Q: What does HISS + one-dimensional multiphonon theory with HSE06 coupling give for Ga on Zn's site next to a vacancy of Zn in wurtzite ZnO in P63mc (net spin 2 μB at charge +1 and 1 μB at charge 0) (remark: from an extrapolated curve; near or past the s-wave limit, so it only shows fast capture; such values missed their lab check badly, and real capture can be far faster)?
A: The hole-capture cross section of the 0 charge state at 300 K, direct multiphonon process is 3.5e-14 cm².

Task: estimate the PBEsol result for an individual Mg adatom at the Ti(0001) B-step with triangular microfacets.
Answer: closest Ti contact distance at the base of the step 2.83 Å and size of the Hirshfeld local spin moment at the step foot 0.01 μB

Task: estimate the r²SCAN+rVV10 result for an N atom (in C12H31GaN3; bonded to 2 C and Ga) of reacted Ga(NEt2)3 (turned into C12H31GaN3 (with H from the slab, on O)) on α-cristobalite SiO2 (101) with silanol number α_OH = 4.9 nm⁻² (single silanols) (surface coverage 0.61 nm⁻²) (remark: other products may be lower).
Answer: shortest N-C bond distance 1.45 Å, d_max(N–C) 1.46 Å, N–Ga bond length 1.84 Å and height along the surface normal, measured from the adsorbate-free slab's topmost heavy atom 2.6 Å

Task: estimate the harmonic transition-state theory on RPBE//rev-vdW-DF2 result for Cl elimination from adsorbed Si2Cl6 to adsorbed SiCl2SiCl3 on Si-terminated NiSi2(111) already carrying 7.8 Cl/nm² (1.15 nm² of surface per periodic cell) (remark: the surface itself rearranges; the layer rearranges into a higher form than its reference, and a lower one may exist; the saddle is mainly another motion than the bond's breaking; may be too fast, as any rise to the separated fragments isn't counted; the reactant is unbound in this method, so this means little).
Answer: log10(k_f/s⁻¹) at 200 °C -34.7, log10(k_f/s⁻¹) at 300 °C -26.5 and log10(k_f/s⁻¹) at 400 °C -20.7

Task: estimate the TASK on r²SCAN geometries result for GaN (P63mc) with Sn on 2.78% of the N sites (1.2×10²¹ cm⁻³) (periodic array of neutral dopants, at the undoped r2SCAN lattice, no spin-orbit coupling) (remark: not checked against measurements).
Answer: calculated mean energy of the second-lowest minority-spin Sn p level in the gap (above the valence band edge) 2.10 eV, calculated bottom of the second-lowest minority-spin Sn p level in the gap (above the valence band edge) 1.93 eV, calculated top of the second-lowest minority-spin Sn p level in the gap (above the valence band edge) 2.35 eV, filling of the second-lowest minority-spin Sn p level in the gap 31 % and share on Sn of the second-lowest minority-spin Sn p level in the gap 35 %

Task: estimate the PBE0-D3(BJ)//ωB97X-D3(BJ) result for the reaction of Pt(acac)2 with SiCl4 in the gas phase to give Pt(acac)Cl and SiCl3OC(CH3)(CHC(CH3)(O)) (acac: acetylacetonate) (remark: not checked against measurements).
Answer: TS enthalpy at 298 K relative to separated reactants (singlet pathway, step 1 of 2) 121.6 kJ mol⁻¹

Q: What does r²SCAN molecular dynamics give for the recoil ejection of SiF from the surface of β-Si3N4(0001) with 6.0 NH2 and 6.0 NH per nm², then modified (NH2 replaced by F: 0.7 per nm²) (COM kick to SiF along the outward normal, E_recoil = 21.81 eV, 3 Si-N bonds to slab, group's Si at depth 2.32 Å from topmost atom, A_cell = 1.50 nm², T = 0 K, one run)?
A: The max. SiF restoring force is 9.47 eV/Å, the distance risen by the SiF when the restoring force peaks is 1.02 Å, the SiF exit angle relative to the normal as it clears the surface is 62 °, the lateral KE of the ejected SiF as it comes clear is 1.71 eV, the kinetic energy of the SiF group about its centre of mass as it comes free is 0.65 eV and the slab kinetic energy as SiF clears the surface is 2.61 eV.

Q: What does ωB97X-V give for the first-order saddle point on the gas-phase protolysis pathway from WHCl4 + H2 to WH2Cl3 + HCl (along the doublet reaction coordinate)?
A: The W···Cl separation in the bond undergoing cleavage is 2.57 Å, the MBO of the breaking W–Cl bond is 0.58, the interatomic distance of the H–H bond undergoing cleavage is 1.06 Å, the Mayer bond order of the scissile H–H bond is 0.30, the r_W–H (forming bond) is 1.79 Å and the Mayer bond order between the bond-forming W and H atoms is 0.59.

Q: What does PBEsol on HSE06 geometries give for Ti on Al's site next to interstitial H in wurtzite AlN in P63mc (charge +1, spin 1/2, about Cs symmetry, nucleus: N with 3 Al at 1.88 to 1.89 Å and 1 Ti at 2.07 Å, 2.07 Å from the atom with the most spin) (remark: this charge is never the stable one)?
A: The ¹⁴N Fermi contact hyperfine constant is -3.47 MHz, the axial part b of the ¹⁴N hyperfine interaction (A∥ = a_iso + 2b) is 1.55 MHz, the e²Qq/h (¹⁴N) is 0.24 MHz and the Voronoi spin population of the atom is 0.035 electrons.

Q: What does r2SCAN give for Zn on the Ti site in anatase TiO2 (q = 0) (remark: metastable, as the same atoms form a lower defect)?
A: The net atomic charge from Bader analysis for one O atom 1.9 Å from the center of the defect is -1.14 e, the mean Bader charge per atom for 2 O atoms lying 2.0 Å from the defect center is -1.15 e, the net atomic charge from Bader analysis for one O atom 2.1 Å from the center of the defect is -1.14 e, the net atomic charge from Bader analysis for one O atom 2.2 Å from the center of the defect is -1.14 e, the net atomic charge from Bader analysis for one O atom 2.6 Å from the center of the defect is -0.64 e and the mean Bader charge per atom for 3 Ti atoms lying 3.0 Å from the defect center is 2.34 e.

Q: What does ωB97M-V//ωB97X-D3(BJ) give for gaseous YCl2(NMe2) (name: dichloro(dimethylamido)yttrium)?
A: The N 2p character of the orbital vacated on vertical ionization is 68 %, the H 1s character of the orbital vacated on vertical ionization is 17 %, the Y 4d character of the orbital vacated on vertical ionization is 8 % and the root-mean-square (RMS) radius of the orbital from which the electron is removed in vertical ionization is 1.5 Å.

Q: What does PBEsol at r²SCAN's lattice give for the C-vacancy pair (C(As)–V(As)) in GaAs (charge 0, C1 symmetry, local vibrational mode: the highest of 3, mainly a stretch of Ga-C)?
A: The harmonic mode frequency ω (64-site supercell, Brillouin zone sampled at one point) is 615 cm^-1.

Task: estimate the r²SCAN on r²SCAN+rVV10 geometries result for a surface Ni atom (bonded to 5 Si, and to F of the adsorbate; 0.3 Å above the adsorbate-free surface's top heavy atom) beside intact adsorbed TaF5 on bare NiSi(010), in the setting Pnma, whose b is the shortest axis (coverage 0.89 per nm²) (remark: the thin slab distorts; the surface is metastable, as it has a lower form; partly dissociated, with a bond stretched by over 18%; at best metastable, as a reacted form is lower).
Answer: Bader charge on Ni in the ground state -0.27 e and Bader charge of Ni with the core hole (hole charge included) 0.11 e

Task: estimate the r2SCAN result for an O atom (of a hydroxyl; neighbours Ga at 1.84 Å (which has 4 O), Zn at 2.11 Å (5 O); H at 0.989 Å; 0.99 Å from the defect) at an O vacancy holding two H (charge +2; as one H on metal and a hydroxyl; the missing O was bonded to 2 Ga and 1 Zn; nearest metals Ga at 1.7 Å, Zn at 2.1 Å, Ga at 2.9 Å, Ga at 3.1 Å and Zn at 3.3 Å) in amorphous 1:2:1 indium-gallium-zinc oxide (remark: such values missed their lab check; a learned potential made the glass; includes a lasting rearrangement of the glass).
Answer: ¹⁷O quadrupolar coupling constant C_Q 5.81 MHz and EFG tensor asymmetry 0.75

Q: What does ωB97X-D3(BJ) give for the reaction of WF6 with CH3CH2OH to form W(CH3CH2O)F5 and HF in the gas phase?
A: The entropy of the singlet transition state relative to the separated reactants at 298 K and 1 bar is -161.8 J/(mol K) and the ZPVE term in the enthalpy barrier for the singlet channel with respect to infinitely separated reactants is -1.2 kJ mol⁻¹.

Task: estimate the HISS result for a regular near-interface Si–Si bond in SiO2/Si0.75Ge0.25(001) (Si0.75Ge0.25 pseudomorphic to Si) (1.5 Å into the Si0.75Ge0.25 from interface 1, total charge 0, reaction: Si-Si + H2O → Si-OH + H-Si) (remark: one path at one site in one model; not checked against measurements).
Answer: ΔE = E_final − E_initial 0.03 eV

Task: estimate the PBEsol on rescaled r²SCAN geometries result for O bound to the Ta vacancy in TaB2 in P6/mmm (O at a site neighboring 2 B) (remark: not checked against measurements; the real crystal is probably full of vacancies, unlike this ideal one).
Answer: vacancy trapping energy of interstitial oxygen neglecting zero-point energy (positive when trapping is favorable) 1.21 eV and E_b(O–vacancy) for interstitial O (positive = bound, incl. r²SCAN ZPE) 1.22 eV

Q: What does r2SCAN give for brittle cleavage parallel to the (001) crystallographic plane of PdSi in Pnma (MnP prototype, lattice parameters b < a < c, cut across a 0.89 Å interplanar gap, each side ending in Si)?
A: The unrelaxed E_sep (opening δ = 1.05 Å) is 2.052 J/m2, the unrelaxed E_sep (opening δ = 1.4 Å) is 2.619 J/m2, the unrelaxed E_sep (opening δ = 1.9 Å) is 3.130 J/m2, the unrelaxed E_sep (opening δ = 2.6 Å) is 3.428 J/m2, the unrelaxed E_sep (opening δ = 3.6 Å) is 3.562 J/m2 and the rigid separation energy in the large-separation limit is 3.617 J/m2.

Q: What does r2SCAN give for an O atom (bonded to 2 Ga and 1 Zn; to 2 Ga and 2 Zn without the defect; 2.97 Å from the defect) at an O vacancy holding one H (charge -1; as H on metal; the missing O was bonded to 1 Ga and 3 Zn; nearest metals Ga at 1.7 Å, Zn at 1.9 Å, Zn at 2.1 Å, Zn at 2.3 Å and Ga at 3.5 Å) in amorphous Ga-Zn oxide (Ga:Zn = 1:2) (remark: not checked against measurements; a learned potential made the glass; metals trap two of the electrons, and in HSE06 such forms are almost never as stable as charge +1; without the cell's charged background, about 0.2 eV higher per unit of positive charge; with the core hole its sign may differ)?
A: The ΔE_B(O 1s, initial state) with respect to the pristine-film O average is -0.17 eV and the initial-state chemical shift of the O 1s XPS binding energy from the same atom's defect-free value is -0.05 eV.

Task: estimate the G0W0@ωB97X-D3(BJ)//ωB97X-D3(BJ) result for gaseous WO2H(OiPr) (name: hydrido(isopropoxo)dioxotungsten) (remark: not checked against measurements).
Answer: negative of the energy of occupied level 7 relative to vacuum, counted from the highest, degenerate levels grouped 13.3 eV, negative of the energy of occupied level 8 relative to vacuum, counted from the highest, degenerate levels grouped 13.5 eV, negative of the energy of occupied level 9 relative to vacuum, counted from the highest, degenerate levels grouped 13.8 eV, negative of the energy of occupied level 10 relative to vacuum, counted from the highest, degenerate levels grouped 14.3 eV, negative of the energy of occupied level 11 relative to vacuum, counted from the highest, degenerate levels grouped 14.3 eV and negative of the energy of occupied level 12 relative to vacuum, counted from the highest, degenerate levels grouped 14.7 eV

Q: What does r2SCAN give for an O atom (neighbours In at 2.09 Å (which has 6 O), In at 2.20 Å (6 O), In at 2.23 Å (6 O), In at 2.53 Å (5 O); 2.5 Å from the defect) at an O vacancy holding two H (charge 0; as two H on metals; the missing O was bonded to 2 In and 1 Ga; nearest metals Ga at 2.0 Å, In at 2.0 Å, In at 2.2 Å, Ga at 3.2 Å and Ga at 3.4 Å) in amorphous 3:2:1 indium-gallium-zinc oxide (remark: not checked against measurements; a learned potential made the glass; with the core hole its sign may differ)?
A: The ΔE_B(O 1s, initial state) with respect to the pristine-film O average is -0.41 eV and the initial-state chemical shift of the O 1s XPS binding energy from the same atom's defect-free value is -0.39 eV.

Task: estimate the r²SCAN+rVV10 result for a single Ga adatom on monolayer 1T-PtS2 (remark: this method missed its lab check on metal adatoms; may depend on the cell and k-mesh).
Answer: adsorption energy relative to the free atom (negative = bound) -1.870 eV

Task: estimate the ωB97M-V//ωB97X-D3(BJ) result for gaseous SePhCl (name: chloro(phenyl)selenium).
Answer: Se 4p character of the orbital vacated on vertical ionization 79 %, Cl 3p character of the orbital vacated on vertical ionization 18 % and root-mean-square (RMS) radius of the orbital from which the electron is removed in vertical ionization 1.6 Å

Q: What does RPBE on r²SCAN geometries give for Ca diffusion by exchange with a vacancy in TiC in Fm-3m (Ti sublattice, paired with V_Ti, rich limits at the elemental references or the onset of spontaneous vacancy formation, other compounds not considered) (remark: the same calculation in r2SCAN missed its lab check; an upper bound; a lower path may be missing; diffusion in real samples may be far faster)?
A: The E_a for diffusion, equilibrium c_v, Ti-rich is 6.69 eV and the E_a for diffusion, equilibrium c_v, C-rich is 6.19 eV.